Computed values

Compound	Symmetry	System	Functional	Remark	Result
Ti₃Nb₂C₄	No. 12	carbon-site silicon (next to 1 Nb and 5 Ti), substituted fraction x = 1/12	MACE-MPA-0 (machine-learned potential)	-	substitution energy 2.69 eV
HfZrVTe2Se4	P1	-	rVV10	-	ΔHf -0.88 eV per atom
ScPd₅Zn₄	No. 123	(101) surface plane, 9.3 Å thin film	HSE06	doubtful	electronic DOS in a window of about ±0.2 eV centered on the Fermi energy 0.285 states/eV per atom
ZrTi2Nb2N5	I4mm	O substituting for N (next to 5 Ti and 1 Zr), 1 in 25	r2SCAN	-	a-axis length 3.102 Å; unit cell dimension c 22.05 Å; average bond length at the dopant site (6 nearest neighbors) 2.289 Å; volume change per atom 0.191 %
AgTlGeF6	F-43m	B substituting for Ge, 1 in 4	PBEsol	-	a-axis length 8.301 Å; average bond length at the dopant site (6 nearest neighbors) 1.643 Å; volume change per atom -5.665 %
La₃BiO	No. 166	oxygen-site hydrogen, substituted fraction x = 1/9	HSE06	-	electronic DOS in a window of about ±0.4 eV centered on the Fermi energy 0.829 states/eV per atom
TiNi₂Te₃	No. 11	neutral tellurium monovacancy (next to 3 Ni and 1 Ti), supercell size: 24 atoms, reference: pure elements	rVV10	-	E_form 2.50 eV
InPd₄Bi₃	No. 44	-	r2SCAN	-	electronic DOS in a window of about ±0.4 eV centered on the Fermi energy 0.472 states/eV per atom; polycrystalline shear modulus in the Voigt-Reuss-Hill approximation 22.63 GPa; Young's modulus E in the Hill approximation 63.12 GPa; ν (Hill average) 0.395; longitudinal sound velocity vl (polycrystalline) 3.428 km s⁻¹; transverse wave speed cT in a polycrystalline solid 1.431 km s⁻¹